DFT results

beta-Si3N4, O–Al complex (O_i–Al_Si), charge +1, spin 1, about C1 symmetry, nucleus: N with 3 Si at 1.74 to 1.76 Å, 2.8 Å from the atom with the most spin
functional: HSE
¹⁴N principal hyperfine coupling constant (smallest in magnitude): 0.56 MHz
¹⁴N A-tensor eigenvalue of intermediate magnitude: 0.59 MHz
A(¹⁴N) principal value (largest in magnitude): 12.5 MHz
core-polarization correction to the ¹⁴N Fermi-contact hyperfine coupling: -3.92 MHz